compound; space group; system; method; remark; result
NH2/H-terminated AlN(10-10) (one NH2 on each surface Al, one H on each surface N); -; band of the rock of NH2 bonded to Al and Mo (one mode per cell) at the reacting site after the step N-H* + MoO2Cl2 → N-MoO2Cl* + HCl, computational cell 0.9 nm² in area; r2SCAN+rVV10; "the product may have lower forms; less sure, as it couples to atoms that were held"; ω_harm 608 1/cm
otherwise uncovered (10-10) surface of GaN; -; "reaction NH3(g) + CH3* → NH2* + CH4(g) (exchange with a surface group; the molecule's H atom bonds to the surface group's C atom, and the rest of the molecule stays on the surface) at a surface Sc atom next to N, N-H at a neighbouring site, 1.32 nm² periodic surface cell"; transition-state theory on ωB97M-V//r2SCAN+rVV10; not checked against measurements; "base-10 logarithm of the rate constant (s⁻¹) at 700 °C, with the adsorbed state as the initial state 9.7; base-10 logarithm of the rate constant (s⁻¹) at 900 °C, with the adsorbed state as the initial state 10.2; base-10 logarithm of the rate constant (s⁻¹) at 1100 °C, with the adsorbed state as the initial state 10.6"
pristine (100) face of MgO; -; ordered monolayer of C6H6O (R-OH → RO* + H*, R = phenyl, H* on a surface anion), 4.55 molecules/nm², 2 per cell; BEEF-vdW on rev-vdW-DF2 geometries; "this kind of calculation missed its lab check; such changes were mostly too negative; protons moved, so the layer isn't quite the equation's product"; ΔΦ (vacuum level shift, no band bending) 0.94 eV
amorphous indium gallium zinc oxide with an atomic ratio of In:Ga:Zn = 5:1:6; -; "Ga atom (bonded to 4 O; 2.92 Å from the defect) at interstitial H (charge -1; as a hydroxyl; nearest metals Zn at 2.6 Å, In at 2.7 Å, Ga at 2.8 Å, In at 2.9 Å and In at 2.9 Å)"; HSE06 on r2SCAN geometries; "such values missed their lab check; a learned potential made the glass; it may ionize in a larger cell; metals trap two of the electrons, and in HSE06 such forms are almost never as stable as charge +1"; ⁷¹Ga quadrupolar coupling constant C_Q -16.6 MHz
nitrided SiO2/4H-SiC (polar faces); -; "added F atom (bonded to 1 C at 1.43 Å; 0.5 Å into the amorphous SiO2 from the interface at the C face (000-1) of 4H-SiC) at a C dangling bond (backed by three Si) with added F (charge 0; 0.2 Å into the 4H-SiC from the interface at the C face (000-1) of 4H-SiC) in a stack"; r2SCAN ΔSCF on HSE06 geometries; "atoms' shifts narrowly missed their lab check; one small model of the interface"; binding-energy separation between the F 1s core level and the 4H-SiC VBM (calibrated with one measured line) 684.78 eV
Ga–O bond cleavage in GaCl2(H2O)-OGa(OH)2(H2O) (a cluster model of Ga2O3) by H2O2 in aqueous solution with the reagent's O–O bond left intact; -; with 3 extra explicit water molecules and 1 M etchant, route where the new group first attaches to the metal; B3LYP-D4/C-PCM; "this method missed its lab check; the metal has fewer neighbors than in many solids, so may react far more easily than its film; the metal may hold too few waters; ωB97M-V's barriers on metals are below measured ones; forms with a further bridge, which can be much lower, were left out"; Gibbs free energy at 25 °C of the upper point relative to the lower point (points taken from the ωB97M-V barrier) 45.5 kJ mol⁻¹
GaN; -; Li in an interstitial position adjacent to a Fe dopant on a Ga site, charge +1, spin 5/2, about Cs symmetry, nucleus: N with 3 Ga at 1.94 to 1.95 Å and 1 Fe at 1.96 Å, 1.96 Å from the atom with the most spin, mean of 2 alike; r2SCAN on HSE06 geometries; -; "¹⁴N nuclear quadrupole coupling constant -0.70 MHz; spin density integrated over the atom's Voronoi cell 0.190 electrons"
the reaction HCHO* → HCO* + H* on Ir(111) precovered with 1.9 (Cp) per nm²; -; 1.61 nm² cell; r2SCAN+rVV10//rev-vdW-DF2; "the same calculation in rev-vdW-DF2 missed its lab check on clean surfaces' barriers; the layer has a lower arrangement that the search missed; the saddle is mainly another motion than the bond's breaking; the clean surface's cell may differ in width; the clean surface's value is doubtful"; transition-state destabilisation relative to the clean surface, both energies referenced to the gas (positive = less stable) 0.00 eV
beta-Si3N4; P63/m; O in an interstitial position adjacent to a Hf dopant on a Si site, charge state -2; r²SCAN; such values missed their lab check; ΔEB(Si 2p) w.r.t. perfect bulk (initial-state approx., 1 atom, 6.2 Å from defect center) -1.54 eV
amorphous Al2O3 on amorphous In3GaZn2O8; -; "Zn atom (bonded to 3 O at 1.99 to 2.12 Å and 1 Zn at 2.48 Å; 2.0 Å from the defect's centre; 7.3 Å into the amorphous In3GaZn2O8 from the other interface) at an O vacancy (charge 0; 6.8 Å into the amorphous In3GaZn2O8 from the interface) in a stack"; PBEsol ΔSCF on HSE06 geometries; "atoms' shifts narrowly missed their lab check; one small model of the interface; includes a wider rearrangement of the stack; atoms move off their sites"; "Zn 2p core-level shift with respect to the mean binding energy in the interior of a-In3GaZn2O8 without the defect -0.15 eV; initial-state part of ΔEB(Zn 2p) w.r.t. the mean EB of interior sites in amorphous In3GaZn2O8 with the defect absent 0.57 eV; total minus initial-state Zn 2p BE shift, both measured from the mean line inside the amorphous In3GaZn2O8 with the defect absent -0.72 eV"
SiO2(0001) (α-quartz, 9.7 geminal SiOH/nm²); -; ordered monolayer of the aminosilane C10H12F5NSi (O-H* + R-SiMe2(NMe2) → O-SiMe2R* + HNMe2, R = pentafluorophenyl); optB88-vdW on rev-vdW-DF2 geometries; "not checked against measurements; a small difference, which magnifies errors; at one density or more, includes a rearrangement of the surface"; incremental reaction energy per added molecule (2.44 → 3.25 nm⁻², negative if exothermic) 0.7 eV
perovskite cell of 8 CaTiO3 units with co-substitution of 6 Ca by Ba and 6 Ti by Hf; -; one SQS supercell relaxed to zero stress, P1 symmetry, pseudocubic a ≤ b ≤ c; PBEsol on r2SCAN+rVV10 geometries; not checked against measurements; "mean Born effective charge Z*aa of O -2.89 e; average Born dynamical charge of O along b -2.89 e; mean oxygen Born dynamical charge along c -2.77 e"
Ge-doped ZnO (P63mc, 2.08% of Zn sites substituted, 8.8×10²⁰ cm⁻³); -; non-SOC calculation, ordered array of charge-neutral dopants, undoped r2SCAN cell parameters, dopant point group 3m; LAK on r2SCAN geometries; not checked against measurements; rms electron–impurity matrix element times supercell volume at momentum transfer 0.60 Å⁻¹, 1.05 eV from the band edge 110 eV Å³
gaseous BCl2(NHtBu); -; name: (tert-butylamino)dichloroborane; CCSD(T)//ωB97X-D3(BJ); not checked against measurements; ionization energy (adiabatic) 9.42 eV
ordered Ga0.75Al0.25P; P-43m; Co dopant on an Al site, ordered alloy; DD-RSH-CAM; this method missed its lab check; "maximum stable charge state, q_max 0.00 e; lower limit of the stable charge states -1 e"
amorphous indium zinc oxide with an atomic In:Zn ratio of 5:1; -; "Zn atom (bonded to 4 O; to 5 O without the defect; 3.07 Å from the defect) at interstitial H (charge -1; as H on metal; nearest metals In at 1.8 Å, In at 1.9 Å, In at 2.1 Å, Zn at 3.1 Å and In at 3.4 Å)"; r²SCAN; "such values missed their lab check; a learned potential made the glass; the structure isn't a minimum in HSE06; usually not the lowest form at this charge"; "⁶⁷Zn quadrupole coupling C_Q (eQV_zz/h) 43.2 MHz; electric field gradient asymmetry parameter 0.42"